Simulation summary

H-covered InN(000-1), reaction Ga(CH3)3(g) + H* → Ga(CH3)2* + CH4(g) (exchange with a surface group; the molecule's C atom bonds to the surface group's H atom, and the rest of the molecule stays on the surface) at a surface N atom, H on three top atoms in four, 1.30 nm² cell | transition-state theory on r²SCAN+rVV10 (remark: not checked against measurements) | log10 r (r in s⁻¹ per free site), from the gas phase at 1 Torr and 400 °C: 2.0 | log10 r (r in s⁻¹ per free site), from the gas phase at 1 Torr and 550 °C: 1.7 | log10 r (r in s⁻¹ per free site), from the gas phase at 1 Torr and 700 °C: 1.4 | log10 of the rate constant in s⁻¹ from the adsorbed state at 400 °C: 2.6 | log10 of the rate constant in s⁻¹ from the adsorbed state at 550 °C: 4.6 | log10 of the rate constant in s⁻¹ from the adsorbed state at 700 °C: 6.1